We ran r2SCAN molecular dynamics on the recoil ejection of HfF3 from the surface of fluorinated monoclinic HfO2(001), with 7.6 bridging F per nm², then modified (O replaced by 2 F: 0.9 per nm²) (kick along the outward normal to the group HfF3 as a whole with ligands that it shared with its neighbours, which has 4 Hf-O and 3 F-Hf bonds to the surface and whose Hf lies 2.30 Å below the highest atom, 1.06 nm² cell at 0 K, one trajectory after a recoil of 23.94 eV) (remark: may be off, as the trajectory didn't conserve energy well) and found that its HfF3O desorption angle, measured from the normal as it comes clear is 29 deg, its translational kinetic energy of HfF3O parallel to the surface at the moment of escape is 0.84 eV, its kinetic energy of the HfF3O group about its centre of mass as it comes free is 0.42 eV, its E_kin of the slab at the instant the ejected HfF3O clears the surface is 3.79 eV and its max. displacement in the slab as the HfF3O group gets clear is 2.34 Å.
We ran transition-state theory on PBEsol with r2SCAN+rVV10's prefactor on a single Pt adatom at a B step (with a triangular microfacet) of Mg(0001) (remark: the same calculation in r2SCAN+rVV10 missed its lab check on barriers; the adatom is metastable, as it's lower once it enters or rearranges the surface) and found that its jump rate per path over the step edge to the lower terrace at 25 °C is 1.2 s⁻¹, its jump rate per path over the step edge to the lower terrace at 100 °C is 340 s⁻¹, its jump rate per path over the step edge to the lower terrace at 250 °C is 200000 s⁻¹ and its jump rate per path over the step edge to the lower terrace at 400 °C is 6.9e+06 s⁻¹.